Simulation summary

| crystal | symmetry | system | functional | theoretical energy band gap [eV] | observed |
|---|---|---|---|---|---|
| MgZnSe2 | P3m1 | +2.25% uniaxial strain along [11-20] | HSE06@PBE | 2.39 | - |
| Y2O3 | R-3c | - | mBJ | 6.13 | Y2O3 (cubic, Ia-3): band gap 5.6 eV |
| wurtzite CdSe | - | - | r²SCAN+D3(BJ) | 1.12 | band gap 1.74 eV (300 K) |
| HfSnO4 | Cmmm | +1% biaxial strain in the (001) plane | GW (G0W0@PBE) | 3.82 | - |
| WPtS4 | P-6m2 | - | rev-vdW-DF2 | 0.00 | - |
| Ge2Si3 | R-3m | - | DFT-PBE | 0.28 | - |
| SnSiO4 | C2 | - | HSE06@PBE | 4.66 | - |
| HfSi2O6 | C222 | - | DFT (LDA) | 4.71 | - |